First-principles data

At the r²SCAN+rVV10 level, TmTl(110)/hafnium oxide (011) (Pbca) (remark: this method failed a lab check: work of separation) shows an interfacial work of separation of 1.82 J/m2.